Computed values

With optB88-vdW, we obtain for AgAu2Sb (space group P4/mmm) (in the unit cell of InAu2Sb) (remark: doubtful) a density of electronic states g(E) within roughly 0.2 eV on either side of the Fermi level of 0.376 states/eV per atom and a mean Fermi velocity ⟨vF⟩ of 10.28 10⁵ m/s.
With r2SCAN, we obtain for Mo4CuGeC2 (space group P-6m2) a density of electronic states g(E) within roughly 0.2 eV on either side of the Fermi level of 0.556 states/eV per atom, a modulus of rigidity (Hill average) of 87.17 GPa, a Hill Young's modulus EH of 230.7 GPa, a stiffness matrix element C11 of 343.3 GPa, a stiffness matrix element C12 of 137.2 GPa and a stiffness matrix element C13 of 179.8 GPa.
Calculations on NiCo2Ge2 (space group P4/mbm) (pressurized to 5 GPa) with LAK yield a density of electronic states g(E) within roughly 0.2 eV on either side of the Fermi level of 0.654 states/eV per atom.
Calculations on Gd2Pd6In (space group P-3m1) (uniaxial strain ∥ [0001]: +1.5%) with EV93 (remark: doubtful) yield a density of electronic states g(E) within roughly 0.2 eV on either side of the Fermi level of 0.373 states/eV per atom.